DFT results

Task: estimate the r2SCAN+D4 result for a (11-20) slab of CsBiSTe (R3m, no. 160) (6.5 Å film).
Answer: ionization potential (IP) 4.84 eV

Q: What does HSE06 give for Zr4NiS8 (C2/m)?
A: The theoretical bandgap is 0.00 eV.

Task: estimate the r2SCAN+D3(BJ) result for a nanosheet of Hf₂ZrS₂Se₄ (C2/m, no. 12) (2 layers) (remark: doubtful).
Answer: me* 0.40 m0

Q: What does PET-OMat-S (machine-learned potential) give for Al replacing Zn in Ba₃Au₂Zn₂P₄ (P-3m1, no. 164) (1 in 8)?
A: The substitution energy is -0.20 eV.

Task: estimate the HSE06 result for Ag replacing Cu (site 3 of 3) in NiCu₂Zn₃ (P-3m1, no. 164) (1 in 12).
Answer: substitution energy 0.38 eV

Task: estimate the r2SCAN-L result for B₂CV₆ (R-3, no. 148).
Answer: ΔEf -0.32 eV per atom

Q: What does r2SCAN+rVV10 give for Cl replacing Te (next to 3 Pd) in HfPdTe₄ (P-3m1, no. 164) (1 in 16)?
A: The substitution energy is -0.51 eV.

Q: What does HSE06+D3(BJ) give for F replacing S (site 7 of 7) in W₃ReS₇Se (P3m1, no. 156) (1 in 21)?
A: The density of states N(E) averaged over approximately EF ± 0.4 eV is 0.210 states/eV per atom.